hafnium zirconium titanium oxide (HfZrTi2O8) (C222, No. 21) was studied in r2SCAN+rVV10 (remark: doubtful: it includes the strain energy of another functional's geometry), where its energy relative to the composition-weighted average of HfTiO4 and ZrTiO4 in their I-4m2 forms equals 0.780 meV/atom.